a-GaZnO (Ga:Zn = 2:1), O atom (bonded to 3 Ga and 1 Zn; to 2 Ga and 1 Zn without the defect; 1.76 Å from the defect) at an O vacancy holding one H (charge -1; as H on metal; the missing O was bonded to 3 Ga; nearest metals Ga at 1.5 Å, Ga at 2.0 Å, Zn at 2.7 Å, Ga at 2.8 Å and Zn at 3.4 Å)
functional: HSE06 on r2SCAN geometries
remark: such values missed their lab check; a learned potential made the glass; metals trap two of the electrons
C_Q(¹⁷O): 2.96 MHz

a-GaZnO (Ga:Zn = 5:1), O atom (bonded to 3 Ga; 2.89 Å from the defect) at an O vacancy (charge +2; the missing O was bonded to 3 Ga; nearest metals Ga at 1.6 Å, Ga at 2.2 Å, Ga at 2.6 Å, Ga at 3.3 Å and Ga at 3.4 Å)
functional: HSE06 on r2SCAN geometries
remark: such values missed their lab check; a learned potential made the glass; includes a lasting rearrangement of the glass
C_Q(¹⁷O): 5.67 MHz

amorphous In-Ga-Zn-O (In:Ga:Zn = 5:1:3), O atom (bonded to 4 In at 2.12 to 2.28 Å), quenched sample no. 6, free of defects
functional: r2SCAN
remark: such values missed their lab check; a learned potential made the glass
C_Q(¹⁷O): 2.00 MHz
quadrupolar asymmetry parameter η_Q: 0.43

a-InGaO (In:Ga = 1:2), O atom (bonded to 1 In and 2 Ga at 1.82 to 2.07 Å), quenched sample no. 8, free of defects
functional: HSE06 on r2SCAN geometries
remark: such values missed their lab check; a learned potential made the glass
C_Q(¹⁷O): 5.82 MHz